Calculated properties

A Ga atom (bonded to 4 O at 1.84 to 1.88 Å) (the higher in coupling of 2 such) in amorphous indium-gallium oxide (1:2 In:Ga) (no defects, quench #8) was studied in HSE06 on r2SCAN geometries (remark: such values missed their lab check; a learned potential made the glass), where its quadrupole coupling C_Q of ⁷¹Ga equals 7.7 MHz.

Within CCSD(T)//ωB97X-D3(BJ), the gas-phase reaction RuCl2(CO)3 + HCOOH → Ru(HCOO)Cl(CO)3 + HCl (remark: the same calculation in ωB97M-V missed its lab check on transition metals' reaction enthalpies) is found to have a reaction enthalpy at 298 K of -53.9 kJ/mol.

A Mg–C defect pair (MgAl–CN) in wurtzite aluminium nitride in P6_3mc, No. 186 (most stable geometry for each charge state) was studied in DFT-r2SCAN (remark: the pair may not be bound; not checked against measurements), where its relaxation volume (charge -2, Fermi level at the valence band top) equals 9.5 Å³, its relaxation volume (charge -2, Fermi level at the conduction band bottom) equals -4.0 Å³, its slope of the formation energy with tensile biaxial strain in the (001) plane (charge -2, Fermi level at the valence band top) equals -473 meV/% and its slope of the formation energy with tensile strain under uniaxial stress along [100] (charge -2, Fermi level at the valence band top) equals -169 meV/%.

Within DFT-r2SCAN, C on P's site next to C on P's site in zinc-blende InP in F-43m (charge +2) (remark: leaves out electrons in basins with no nucleus) is found to have a Bader charge of In (one atom 4.6 Å from the defect's centre) of 0.62 e, a Bader charge of P (mean over 2 atoms 5.1 Å from the defect's centre) of -0.81 e and a Bader charge of P (one atom 5.8 Å from the defect's centre) of -0.82 e.

The etch step *Al + *OH + HF(g) + HF(g) → *Al-F + HF(g) + H2O(g) (HF turning OH into H2O, with a second HF as the proton's relay) on (0001)-oriented α-Al2O3 with a hydroxylated surface containing 15.3 bridged OH groups/nm² (lateral cell area of 1.37 nm²) was studied in rev-vdW-DF2//r2SCAN+rVV10 (remark: not checked against measurements; a barrierless path may exist; a better way to the gas may need less; a higher saddle may lie on the way; a lower path may exist; a surface atom is also pulled from its site; the saddle covers only a later part of the step), where its overall barrier (largest rise from any state to a later one, desorption included) equals 2.98 eV.

rhombohedral (R3m) InGaZnO4 in which 4% of the In is replaced by Ta ([Ta] = 4.9×10²⁰ cm⁻³) (periodically doped crystal, Ga and Zn segregated by layer, neutral dopants, cell held at the pristine r2SCAN size and shape, no spin-orbit interaction) was studied in TASK on r2SCAN geometries (remark: the same calculation in HSE06 missed its lab check; the mass is rough, as the band is strongly mixed), where its optical effective mass of the electrons equals 0.608 m_e and its unscreened plasma energy equals 1.49 eV.

An O atom (bonded to 1 Ga and 3 Zn; 3.31 Å from the defect) at an O vacancy with one H 2.4 Å away (charge -1; as H on metal; the missing O was bonded to 4 Zn; the metals nearest to the vacant site are Zn at 1.6 Å, Zn at 1.6 Å, Zn at 1.8 Å, Zn at 2.3 Å and Zn at 3.2 Å) in amorphous gallium-zinc oxide (1:5 Ga:Zn) was studied in DFT-r2SCAN (remark: such values missed their lab check; a learned potential made the glass; the structure isn't a minimum in HSE06; it may ionize in a larger cell; metals trap two of the electrons, and in HSE06 such forms are almost never as stable as charge +1), where its quadrupole coupling C_Q of ¹⁷O equals 2.65 MHz and its field-gradient asymmetry η equals 0.33.

Within r2SCAN+rVV10, the initially bare GaAs(110) surface at HBr coverage of 8.9 nm⁻² (lateral cell area of 1.35 nm²) (remark: a rebuilt layer, which a real surface needn't reach) is found to have a mean Bader charge before the modification (lifted surface As bonded to 3 H of the added atoms) of -0.63 e and a mean Bader charge after the modification (lifted surface As bonded to 3 H of the added atoms) of 0.72 e.

Within r2SCAN + T-matrix and Boltzmann transport, interstitial Pt in diamond-cubic Ge in Fd-3m (neutral, 1e20 defects/cm³) (remark: this method missed its lab check) is found to have a reduction of the lattice thermal conductivity at 300 K of 54 % and an added thermal resistivity at 300 K of 19 m K/kW.

Within G0W0@ωB97X-D3(BJ)//ωB97X-D3(BJ), gaseous RhS2 (name: rhodium disulfide) (remark: not checked against measurements; a ground state's spin is unsure; a species has a lower, rearranged form) is found to have a binding energy of occupied level 7 (counted from the highest, with levels of like energy grouped) of 10.4 eV, a binding energy of occupied level 8 (counted from the highest, with levels of like energy grouped) of 10.9 eV, a binding energy of occupied level 9 (counted from the highest, with levels of like energy grouped) of 11.5 eV, a binding energy of occupied level 10 (counted from the highest, with levels of like energy grouped) of 12.1 eV, a binding energy of occupied level 11 (counted from the highest, with levels of like energy grouped) of 12.2 eV and a binding energy of occupied level 12 (counted from the highest, with levels of like energy grouped) of 12.5 eV.

Within ωB97M-V/SMD//B3LYP-D4 with no outer waters, [Hg(C2H8N2)2]2+ in water (roughly tetrahedral, singlet, ligand bound by 4 amine N; ligand, in any protonation state: ethylenediamine) is found to have an intrinsic atomic orbital charge on Hg of 1.36 e, a mean intrinsic atomic orbital charge per ethylenediamine ligand of 0.32 e and an intrinsic atomic orbital charge on the most positive H of 0.343 e.

An ordered monolayer of the carboxylic acid C7H5F9O2 (R-COOH → RCOO* + H*, R = 1H,1H,2H,2H-perfluorohexyl, H* on a surface anion) on bare wurtzite ZnO(10-10) was studied in BEEF-vdW on rev-vdW-DF2 geometries (remark: this kind of calculation missed its lab check), where its packing density with the lowest energy per molecule (out of 1.99, 2.39 and 2.98) equals 1.99 molecules/nm².

Ti(CH3)Cl3 + HN(CH3)2 → Ti(N(CH3)2)Cl3 + CH4 (protonolysis, gas phase) was studied in ωB97M-V//ωB97X-D3(BJ) (remark: this method missed its lab check on activation energies), where its activation enthalpy at 298 K (from separated reactants, singlet path) equals 59.1 kJ/mol.

Within ωB97M-V/SMD//B3LYP-D4, the H3PO4-promoted aqueous-phase hydrolysis of the Si-O linkage in the SiF3-OSi(OH)F2 cluster representing SiO2 (microsolvated by 3 extra waters, 1 mol/L etchant, associative route) (remark: this method missed its lab check) is found to have a Gibbs energy of the product complex relative to the separated reactants (25 °C) of 16.3 kJ/mol.

Within DFT-r2SCAN, an O atom (bonded to 2 In and 1 Zn; 2.39 Å from the defect) at an O vacancy holding one H (charge -1; as H on metal; the missing O was bonded to 4 In; nearest metals In at 1.8 Å, In at 2.1 Å, In at 2.5 Å, In at 2.5 Å and Ga at 3.4 Å) in amorphous In-Ga-Zn-O (In:Ga:Zn = 4:1:1) (remark: such values missed their lab check; a learned potential made the glass; it may ionize in a larger cell; metals trap two of the electrons, and in HSE06 such forms are almost never as stable as charge +1) is found to have a quadrupole coupling C_Q of ¹⁷O of 5.58 MHz and a field-gradient asymmetry η of 0.72.

Within PBEsol on r2SCAN geometries, C on O's site (1.4 Å outside the electrode's outer plane; nearest its centre are C at 0.0 Å, W at 2.1 Å and W at 2.1 Å) in a stack of monoclinic HfO2(010) film contacted on both sides by W(110) (remark: atoms' shifts narrowly missed their lab check; one small model of the interface; atoms move off their sites) is found to have an initial-state W 4f binding-energy shift caused by the defect (one atom 3.2 Å from the defect's centre) of 0.06 eV, an initial-state O 1s binding-energy shift caused by the defect (one atom 3.5 Å from the defect's centre) of 0.06 eV, an initial-state O 1s binding-energy shift caused by the defect (one atom 3.6 Å from the defect's centre) of -0.07 eV, an initial-state W 4f binding-energy shift caused by the defect (one atom 3.6 Å from the defect's centre) of 0.01 eV, an initial-state O 1s binding-energy shift caused by the defect (one atom 3.8 Å from the defect's centre) of -0.07 eV and an initial-state W 4f binding-energy shift caused by the defect (one atom 3.8 Å from the defect's centre) of -0.45 eV.